DFT results

2H-tungsten disulphide, Sb_W
functional: DD-RSH-CAM
remark: this method missed its lab check
(-1/0) acceptor level above the valence band: 0.30 eV
(-1/0) acceptor level below the conduction band: 1.32 eV